According to LDA, a freestanding sheet of PbO (lead monoxide) (on the lattice of SnO) (remark: doubtful: it relaxed to a cell whose proportions differ from the given one's by over 8%) has a CBM depth below vacuum of 2.86 eV.